Formula & System & Theory & Remark & Kinetic energy of the reflected Ar [eV] & Share of its energy that the reflected Ar keeps [%] \\
\hline
β-Si3N4(0001) with 6.0 NH2 and 6.0 NH per nm², after 4.0 exchanges per nm² of NH2 for F & one impact of a neutral 25 eV Ar atom, incident along the normal, aimed at a point 0.1 Å from the highest Si atom, on a line that passes 0.54 Å from H 0.8 Å above the top and 0.95 Å from N at the top, slab at 0 K & r2SCAN molecular dynamics & not checked against measurements; the total energy wasn't well conserved; one trajectory, not a mean & 4.14 & 16.6 \\